DFT results

| Compound | Symmetry | System | Theory | Result |
|---|---|---|---|---|
| CsAgZrTe2S | P21/m | (10-1) surface | r²SCAN+rVV10 | ionisation energy 1.96 eV |
| MoGaGe | Pnma | - | r²SCAN | net spin moment 0.30 Bohr magnetons per atom |